Computed values

Task: estimate the optB88-vdW//rev-vdW-DF2 result for the reaction AlH2(acac)* → AlH2* + acac* on Al-terminated θ-CuAl2(001) (acac: acetylacetonate) (remark: this method puts whole depositions too far uphill; the surface itself rearranges).
Answer: reaction energy at infinite separation of the adsorbed species 0.29 eV

Q: What does r2SCAN give for Mg_i in triclinic ordered Hf0.5Zr0.5O2 in P-1, triclinic (ordered alloy) (remark: a lower state may be missing)?
A: The number of unpaired spins in charge state +2 is 0.0, the number of unpaired spins in charge state +1 is 1 and the m_loc(Mg), q = +1, PAW-sphere projection is 0.01 Bohr magnetons.